Task: estimate the r²SCAN+rVV10 result for the reaction NH3(g) → NH2* + H* (dissociative adsorption) at the two atoms of one dimer (bare Ge and bare Ge) on clean Ge(001)-2x1 (2.56 nm² slab cell).
Answer: N-Ge internuclear distance across the new bond in the optimized product structure 1.85 Å and H-Ge internuclear distance across the new bond in the optimized product structure 1.54 Å